## adsorbed palladium cluster of 5 atoms on the clean Ti-terminated TiN(111) surface, lowest-energy geometry found, no chemical reaction with the support
r2SCAN+rVV10 results
remark: this method missed its lab check; a larger cell may hold a lower, longer shape; the program warned about an electronic state; the slab's magnetism may be an artefact
binding energy per atom against isolated adatoms (positive if bound): 0.19 eV
energy to detach one atom as an isolated adatom: 0.35 eV